SrScIrO6 (space group P312) by r2SCAN => magnetization M 0.22 Bohr magnetons per atom
Y12Ni6Si (space group Im-3) by r2SCAN => magnetization M 0.08 Bohr magnetons per atom
FrCo3O6 (space group C2/m) by r2SCAN+U => magnetization M 0.00 Bohr magnetons per atom
Cs2TlMoF6 (space group Fm-3m) by r2SCAN+U => magnetization M 0.30 Bohr magnetons per atom
SrMnFeAs2 (space group I-4m2) by r2SCAN => magnetization M 0.00 Bohr magnetons per atom
ZnInCrS4 (space group Imma) by r2SCAN => magnetization M 0.00 Bohr magnetons per atom
C12H12CoN4O4 (space group C2/c) by r2SCAN+rVV10 => magnetization M 0.00 Bohr magnetons per atom
NaMn5Se8 (space group Cm) by r2SCAN => magnetization M 1.43 Bohr magnetons per atom